First-principles data

At the HSE06+SOC level, holes in AgNO3 (R3m) shows a thermopower S with 1e+18 carriers/cm³ at 600 K of 817 μV/K, a thermopower S with 1e+19 carriers/cm³ at 600 K of 619 μV/K, a thermopower S with 1e+20 carriers/cm³ at 600 K of 421 μV/K and a thermopower S with 1e+21 carriers/cm³ at 600 K of 227 μV/K.
According to r²SCAN, NdSF (P4/nmm) has a mean Nd on-site force constant of 157 N/m, a mean S on-site force constant of 117 N/m and a mean F on-site force constant of 82 N/m.
According to r²SCAN+rVV10, TaS4 (C2/c) has a vibrational contribution to the free energy at 50 K of 46 meV per atom, a vibrational contribution to the free energy at 100 K of 43 meV per atom, a vibrational contribution to the free energy at 200 K of 29 meV per atom, a vibrational contribution to the free energy at 298 K of 6 meV per atom, a vibrational contribution to the free energy at 600 K of -106 meV per atom and a vibrational contribution to the free energy at 1000 K of -312 meV per atom.
According to r²SCAN, orthorhombic Y3Gd5O12 (I2_12_12_1, No. 24) has a ΔE_hull of 0.0 meV per atom, a cohesive energy (E_coh) of 7.11 eV per atom and a calculated density of 6.69 g/cm^3.
At the PBEsol+SOC level, HfTi7N8 (Fm-3m) shows a plasma frequency of 7.1 eV, an RMS Fermi speed of 0.68 ×10⁶ m/s, a D(E_F) including both spins of 0.40 per eV per atom, an electron–phonon mass-enhancement parameter λ of 0.71, a transport electron-phonon coupling constant of 0.92 and a median phonon energy weighted by α_tr²F(ω)/ω of 30 meV.
According to r²SCAN+SOC, holes in TmSb (Fm-3m) (remark: The undoped crystal's own electrons and holes change the coefficient by 10 μV/K or more up to 10²¹ per cm³ at 300 K, up to 10²¹ at 600 K and up to 10²¹ at 900 K, and the second set's often at heavier doping and lower temperature too. Those values, of which some even have their sign reversed, hang on the overlap, and on giving electrons and holes the same relaxation time. r2SCAN can close a real gap. In the DFT code and without spin-orbit coupling, HSE06 gives these bands no gap) has a max. power factor/τ (T = 300 K) of 0.028 ×10¹⁰ W/(m K² s), a max. power factor/τ (T = 600 K) of 0.18 ×10¹⁰ W/(m K² s) and a max. power factor/τ (T = 900 K) of 0.55 ×10¹⁰ W/(m K² s).
According to r²SCAN, monoclinic W4Zn3MgO16 (P2, No. 3) has a single-crystal elastic constant C44 of 58.8 GPa, a single-crystal elastic constant C55 of 75.3 GPa, a single-crystal elastic constant C66 of 40.8 GPa, a single-crystal elastic constant C15 of -14.1 GPa, a single-crystal elastic constant C25 of -1.8 GPa and a single-crystal elastic constant C35 of -14.1 GPa.
At the r²SCAN level, alpha-BiSeO3Cl (remark: signs depend on the cell's orientation) shows a piezoelectric tensor component e14 of 0.27 C m⁻², a piezoelectric tensor component e25 of 0.24 C m⁻² and a piezoelectric tensor component e36 of 0.29 C m⁻².
At the r²SCAN+U level, orthorhombic MnNaO2 (at 300 K) shows a frequency at 50% cumulative lattice thermal conductivity for 100 nm grains of 180 cm^-1 and a frequency at 90% cumulative lattice thermal conductivity for 100 nm grains of 458 cm^-1.
At the r²SCAN+rVV10 level, monoclinic Sn2TeSe3 (Pm, No. 6) (at 600 K) shows a lattice thermal conductivity (κ_l) along [100] of 0.50 W/m-K, a phonon thermal conductivity along b of 2.8 W/m-K and a lattice thermal conductivity κ_l in the c direction of 2.9 W/m-K.
At the r²SCAN level, orthorhombic Ti2Zn2BaO7 (Imm2, No. 44) shows a phonon cut-off frequency ν_max of 815 cm^-1 and a frequency of the highest longitudinal optical (LO) mode at the Γ point of 814 cm^-1.
At the r²SCAN+U level, monoclinic MnBa3Sb2O9 (C2/c, No. 15) (at 300 K) shows a frequency at 50% cumulative lattice thermal conductivity for 100 nm grains of 67 cm^-1 and a frequency at 90% cumulative lattice thermal conductivity for 100 nm grains of 355 cm^-1.
According to r²SCAN+rVV10, rhombohedral ZrP2Se6 (R3, No. 146) has a shortest P–Se distance of 2.19 Å and a shortest Zr–Se distance of 2.69 Å.
At the r²SCAN level, VSn2 (Fddd) shows a formation enthalpy of -0.05 eV per atom.
At the r²SCAN+U+SOC level, electrons in Ca3CoScO6 (R-3c) (remark: The electrons are so heavy that they may hop rather than move in bands, which the calculation assumes) shows a thermopower S with 1e+18 carriers/cm³ at 900 K of -891 μV/K, a thermopower S with 1e+19 carriers/cm³ at 900 K of -692 μV/K, a thermopower S with 1e+20 carriers/cm³ at 900 K of -494 μV/K and a thermopower S with 1e+21 carriers/cm³ at 900 K of -294 μV/K.
According to r²SCAN+rVV10, Sr2Ca2BiSbO (I4mm) has a vibrational contribution to the free energy at 50 K of 27 meV per atom, a vibrational contribution to the free energy at 100 K of 22 meV per atom, a vibrational contribution to the free energy at 200 K of 0.0 meV per atom, a vibrational contribution to the free energy at 298 K of -33 meV per atom, a vibrational contribution to the free energy at 600 K of -179 meV per atom and a vibrational contribution to the free energy at 1000 K of -432 meV per atom.
At the r²SCAN level, hexagonal Ca7H12Cl2 (P-6, No. 174) (remark: signs depend on the cell's orientation) shows a piezoelectric strain constant d11 of 2.0 pC/N and a piezoelectric strain constant d22 of 1.4 pC/N.
At the r²SCAN level, beta-Li2SO4 (at 300 K) shows a median mean free path of heat-carrying phonons of 36 nm, a median phonon group velocity (heat-carrying modes) of 2.9 km s⁻¹ and a thermal-conductivity-weighted median phonon lifetime of 11 ps.
At the r²SCAN level, orthorhombic ScTeO3F (Pnna, No. 52) shows a static ε_r of 12.2.
According to HSE06, rhombohedral Mo2V2O11 (R-3m, No. 166) has an ε_inf of 6.25, a refr. index of 2.50, a Δn of 0.326, a sub-bandgap reflectance of 0.184 and an α_e of 31.2 Å³ per formula unit.
At the HSE06+SOC level, rhombohedral Nb3ZrO6 (R-3, No. 148) shows an intrinsic σ/τ along the a axis at 900 K of 6.6e-05 ×10¹⁸ per Ω m s and a ratio of c-axis electrical conductivity to relaxation time at 900 K without doping of 3.1e-05 ×10¹⁸ per Ω m s.
At the r²SCAN+U and HSE06 level, ZnMn2GeO6 (R3) shows a wavenumber ν̃ of the most intense IR line of 496 cm^-1, an intensity of the strongest IR band of 3827 km/mol, a total IR intensity of 7583 km/mol and a maximum polar-mode LO frequency ω_LO of 676 cm^-1.
At the r²SCAN and r²SCAN+rVV10 level, LiInSe2 (Pna21) (remark: signs depend on the cell's orientation) shows a r33 (electronic contribution) of -2.91 pm/V, a r23 (electronic contribution) of 1.24 pm/V, a r51 (electronic contribution) of 1.21 pm/V, a r13 (electronic contribution) of 1.22 pm/V and a r42 (electronic contribution) of 1.19 pm/V.
At the r²SCAN level, cubic BiIrZr (F-43m, No. 216) shows an ε_inf of 18.3, an ionic part of the relative permittivity of 6.25, a refr. index of 4.28, a Δn of 0.000, a sub-bandgap reflectance of 0.386 and an α_e of 13.6 Å³ per formula unit.